{"formula": "SrH4O2Br2", "sg": "C2/m", "xc": "DFT-PBEsol", "remark": "without LO-TO splitting", "ω_max(Γ) [cm^-1]": 3424}
{"formula": "CdB2O4", "sg": "Cccm", "xc": "DFT-PBEsol", "Im(ñ) at 193 nm": 0.511}
{"formula": "Sr7In3O2", "sg": "Cmmm, #65", "case": "+1% axial strain in the [100] direction", "xc": "DFT-r2SCAN", "DOS near EF (about ±0.4 eV) [states/eV per atom]": 0.417, "energy relative to the unstrained structure [meV/atom]": 0.423, "uniaxial normal stress (compression negative) [GPa]": 0.525}
{"formula": "BaSnHf2O6", "sg": "Pmm2, #25", "xc": "vdW-DF-cx", "remark": "doubtful", "electron band mass [mₑ]": 0.88}
{"formula": "C18H12N2S2", "sg": "P-1", "xc": "rVV10", "theoretical density [g/cm³]": 1.503, "average nearest-neighbor distance ⟨dNN⟩ [Å]": 1.191, "unit-cell parameter a [Å]": 3.792, "lattice parameter b [Å]": 7.495, "c lattice constant [Å]": 12.79, "average distance from the S site to the atoms in its nearest-neighbour shell [Å]": 1.681}
{"formula": "MgZrCoIn", "sg": "P4_222, #93", "xc": "optB86b-vdW", "calculated band gap Eg [eV]": 0.00}
{"formula": "FeRhCu", "sg": "P4/nmm", "xc": "SCAN+rVV10", "net spin moment [Bohr magnetons per atom]": 1.02}
{"formula": "stannite-type Cu2HgSnTe4", "case": "uniaxial ε_[001] = +2.4%, ε⊥ = 0", "xc": "DFT-PBEsol", "energy relative to the unstrained structure [meV/atom]": 3.317, "uniaxial normal stress (compression negative) [GPa]": 1.565}
{"formula": "TaPd2Ni", "sg": "I4/mmm, #139", "xc": "DFT-HSE06", "bulk modulus B0 [GPa]": 235}
{"formula": "Mo3Co2Cu3", "sg": "R32, #155", "case": "lattice parameters set to Mo3Rh2Cu3 values", "xc": "DFT-PBEsol", "DOS near EF (about ±0.2 eV) [states/eV per atom]": 0.946, "spin polarization near the Fermi level [%]": -3.31, "Voigt–Reuss–Hill shear modulus [GPa]": 54.29, "E_VRH [GPa]": 145.6, "single-crystal elastic constant C11 [GPa]": 223.6, "single-crystal elastic constant C12 [GPa]": 111.6}
{"formula": "ordered In0.8Al0.2P0.2Sb0.8", "sg": "R3m, #160", "xc": "DFT-r2SCAN", "elastic-constant Debye temperature TD [K]": 223.6}
{"formula": "Au3Ni4Si", "sg": "P4/mmm, #123", "case": "at 9 GPa", "xc": "vdW-DF-cx", "DOS near EF (about ±0.2 eV) [states/eV per atom]": 0.802}